the Ti3Cu4Si2(10-10) surface in P-62m (15.7 Å thick layer) was studied in PET-MAD-S 1.6 (machine-learned potential), where its surface formation energy equals 2.41 J/m².
WAu9Sn2 in P1 (middle dopant pair) was studied in HSE06, where its DOS within ~0.4 eV of EF equals 0.363 states/eV per atom.
A neutral silicon vacancy in ordered Ge0.875Si0.125 in Pm (supercell size: 32 atoms, chemical potential limit: Si-rich) was studied in LDA (remark: doubtful: it includes the strain energy of another functional's geometry), where its formation energy E_f equals 2.49 eV.
Within r2SCAN+rVV10, a neutral Mg-on-Pt antisite (next to 4 Al and 8 Pt) in MgPt6Al in P4/mmm (32-atom cell) is found to have a DOS within ~0.4 eV of EF of 0.606 states/eV per atom.
Within SCAN+rVV10, the KLiZnTe2(1 0 0) surface in C2/m (6.0 Å thick layer) is found to have a theoretical minimum direct band gap of 1.924 eV.
the Y3ScIr4(1 1 0) surface in P4/mmm (11.6 Å thick layer) was studied in LDA (remark: doubtful: it includes the strain energy of another functional's geometry), where its surface formation energy equals 2.04 J/m².
Within HSE06+D3(BJ), substitutional arsenic on the tellurium site (site 7 of 8) in NbWMo2Te8 in Pm (sublattice concentration 1/32) is found to have a DOS within ~0.4 eV of EF of 0.235 states/eV per atom.
Experiment gives GaP (zincblende, F-43m) a formation enthalpy of -100.4 kJ/mol (298.15 K). Within r2SCAN+D3(BJ), GaP (gallium phosphide) in R-3m is found to have a ΔHf of -0.35 eV/atom.
Within LDA, substitutional boron on the carbon site (site 2 of 4) in Ta2Nb4MoC7 in R-3m (B doping level: 4.76%) is found to have a DOS within ~0.4 eV of EF of 0.393 states/eV per atom.
Within PBEsol, substitutional sulfur on the oxygen site in BaLaO in P4/nmm (sublattice concentration 1/8) (remark: doubtful: it relaxed to a cell whose proportions differ from the given one's by over 8%) is found to have a DOS within ~0.4 eV of EF of 1.224 states/eV per atom.
Ge4Sb2Te5Se in Pm was studied in MACE-MPA-0 (machine-learned potential) (remark: doubtful: it includes the strain energy of another functional's geometry), where its mixing energy relative to Ge2SbSe3 and Ge2SbTe3 in the P21/m structure equals -0.984 meV/atom.
Within PBEsol, substitutional silicon on the arsenic site in Sr2Cr3As2O2 in C2 (sublattice concentration 1/8) is found to have a unit cell dimension a of 5.584 angstrom, a lattice constant b of 5.584 angstrom, a c lattice constant of 9.603 angstrom, an average distance from the dopant site to its 4 nearest neighbors of 2.433 angstrom and a volume change per atom of -0.565 %.
Ti4Co3NiSi4 in Pm was studied in r²SCAN, where its mean atomic volume equals 12.8 Å3/atom.
A neutral silicon self-interstitial in V2SiN2S2 in P-6m2 (28-atom supercell) was studied in r²SCAN, where its largest displacement of a host atom equals 0.546 angstrom.
A (010)-cut slab of BeZnTe2 (thickness ≈ 8 Å, indexed as {11-20} in the underlying hexagonal cell) was studied in rev-vdW-DF2, where its IP equals 5.58 eV.
Within PBEsol, Ca2Au3Bi in P6/mmm (remark: doubtful) is found to have a DOS within ~0.4 eV of EF of 0.365 states/eV per atom.
the CoGa2Al6(1 1 0) surface in Immm (13.5 Å thick layer) was studied in r²SCAN, where its DOS within ~0.2 eV of EF equals 0.215 states/eV per atom.
Substitutional copper on the platinum site in Ru2PtGa4 in I4/mmm (sublattice concentration 1/4) was studied in HSE06 (remark: doubtful: it includes the strain energy of another functional's geometry), where its substitution energy equals 1.37 eV.
Within HSE06, the Ti4N5(1 0 0) surface in I4/m (6.6 Å thick layer) is found to have a DOS within ~0.2 eV of EF of 0.165 states/eV per atom.
ZrNiSi in I4/mmm was studied in vdW-DF-C09, where its DOS within ~0.2 eV of EF equals 0.684 states/eV per atom.
A neutral N interstitial in BaYCo4P4 in P4/mmm (40-atom cell) was studied in HSE06, where its spin polarization P close to the Fermi level equals 4.45 %, its net spin magnetic moment per cell equals 13.74 Bohr magnetons and its largest atomic spin magnetic moment equals 1.010 Bohr magnetons.
Substitutional germanium on the phosphorus site in CrPS4 (chromium thiophosphate) in C2/m (sublattice concentration 1/6) was studied in PBEsol+DMFT, where its largest long-lived d-shell local moment in the paramagnetic state equals 3.093 Bohr magnetons and its largest unscreened (instantaneous) d-shell local moment equals 3.301 Bohr magnetons.
The neutral nitrogen interstitial in CaW2B6 in Immm (27-atom supercell) was studied in vdW-DF3-opt2, where its DOS within ~0.4 eV of EF equals 0.267 states/eV per atom.
Within SevenNet-l3i5 (machine-learned potential), Ti4AgZn in P4/mmm is found to have a mean atomic volume of 16.9 Å3/atom.
Within PBEsol, substitutional indium on the manganese site in MnFe2Al in I4/mmm (sublattice concentration 1/8) (remark: doubtful: the moment doesn't fit the electron count, so bands are partly filled on this k-mesh) is found to have a net spin magnetic moment per cell of 0.577 Bohr magnetons and a largest atomic spin magnetic moment of 2.209 Bohr magnetons.
Within PBEsol, the (010) surface of K2Ni3S4 in Fddd (9.9 Å film) is found to have a surface formation energy of 0.92 J/m².
Within r²SCAN, the (0 1 0) face of EuH2 (europium(II) hydride) in Pnma (7.3 Å thick layer) is found to have an electron affinity of 1.49 eV.
The (1 1 0) face of GaTaO4 (gallium tantalate) in C2/m (7.2 Å thick layer) was studied in SCAN (remark: doubtful: it includes the strain energy of another functional's geometry), where its surface formation energy equals 0.86 J/m².
A neutral lead-on-selenium antisite defect (next to 3 Ba, 2 Pb and 1 Sr) in Ba2SrPbSe4 in P2/m (supercell size: 32 atoms, reference: pure elements) was studied in N12 (remark: doubtful: it includes the strain energy of another functional's geometry), where its formation energy E_f equals 4.33 eV.
Within LDA, MnFe2Pt2Ni5 in P4mm is found to have a DOS within ~0.4 eV of EF of 1.352 states/eV per atom, a spin polarization P close to the Fermi level of -9.51 % and a largest atomic spin magnetic moment of 2.481 Bohr magnetons.
TiPtSi2 in Pmn21 was studied in r2SCAN+D3(BJ)-ATM, where its DOS within ~0.4 eV of EF equals 0.430 states/eV per atom.
Within r²SCAN, a neutral oxygen vacancy (site 3 of 3) in Li5NbO5 in C2/c (supercell size: 44 atoms, reference: pure elements) is found to have a formation energy E_f of 6.52 eV.